With DFT-r2SCAN, we obtain for NaSn2F9 (P-3c1) a density of 4.12 g/cm³, an energy above competing phases of -8 meV/atom and a cohesive energy of 4.04 eV/atom. Calculations on SrRb2B3CN2 (C2, #5) with r2SCAN+rVV10 yield a density of 2.33 g/cm³, an energy above competing phases of 69 meV/atom, a cohesive energy of 5.13 eV/atom and a states at Fermi level of 0.29 per eV per atom. Calculations on Zr15GeO32 (I-42m, #121) with DFT-r2SCAN yield a density of 6.03 g/cm³, an energy above competing phases of 32 meV/atom and a cohesive energy of 7.35 eV/atom. Calculations on GeSi2O6 (C2/c, #15) with r2SCAN+rVV10 yield a density of 3.09 g/cm³, an energy above competing phases of 63 meV/atom and a cohesive energy of 6.03 eV/atom. Calculations on In2CsTe4 (I422, #97) with r2SCAN+rVV10 yield a density of 4.93 g/cm³, an energy above competing phases of 144 meV/atom, a cohesive energy of 2.83 eV/atom and a states at Fermi level of 0.92 per eV per atom. With DFT-r2SCAN, we obtain for BiLa2O2 (P21/c, #14) a density of 7.21 g/cm³, an energy above competing phases of -107 meV/atom and a cohesive energy of 6.10 eV/atom. Calculations on PtV18Si18As17 (P4mm, #99) with DFT-r2SCAN yield a density of 6.23 g/cm³, an energy above competing phases of 63 meV/atom, a cohesive energy of 4.55 eV/atom and a states at Fermi level of 0.34 per eV per atom. Calculations on LiMgPt2 (Fm-3m) with DFT-r2SCAN yield a density of 12.41 g/cm³, an energy above competing phases of 48 meV/atom, a cohesive energy of 4.39 eV/atom and a states at Fermi level of 0.25 per eV per atom. With DFT-r2SCAN, we obtain for Sn3AuAg3PtLi4 (P3m1, #156) a density of 8.84 g/cm³, a cohesive energy of 3.20 eV/atom and a states at Fermi level of 0.259 per eV per atom. With r2SCAN+rVV10, we obtain for BaNaHO (F-43m, #216) a density of 4.01 g/cm³, an energy above competing phases of 133 meV/atom and a cohesive energy of 3.57 eV/atom. With DFT-r2SCAN, we obtain for Ag7CmTiV7O8F32 (P1) a density of 4.88 g/cm³. Calculations on Ra2S (P-3m1, #164) with r2SCAN+D4 yield a density of 5.43 g/cm³, an energy above competing phases of 145 meV/atom and a states at Fermi level of 0.83 per eV per atom. With DFT-r2SCAN, we obtain for Pd3SrS4 (Pm-3n, #223) a density of 5.79 g/cm³, an energy above competing phases of 44 meV/atom, a cohesive energy of 4.16 eV/atom and a states at Fermi level of 0.06 per eV per atom. With DFT-HSE06, we obtain for VCu5Sn2 (Pm) a density of 8.37 g/cm³ and an energy above competing phases of 57 meV/atom. With DFT-r2SCAN, we obtain for Na2La2CuB3O9 (Amm2, #38) a density of 4.40 g/cm³, an energy above competing phases of 84 meV/atom and a cohesive energy of 6.08 eV/atom. With DFT (LDA), we obtain for Sn2Pd2TiSc (P-4m2, #115) a density of 7.69 g/cm³, an energy above competing phases of 39 meV/atom and a states at Fermi level of 0.80 per eV per atom.